Computed values

| Crystal | Space group | System | Theory | Mean NN distance [Å] | ⟨d<sub>NN</sub>⟩ (Y site, 6-fold coordination) [Å] |
|---|---|---|---|---|---|
| ScYGaN3 | C2/c | on the lattice of ScInGaN3 | DFT-PBE | 2.172 | 2.312 |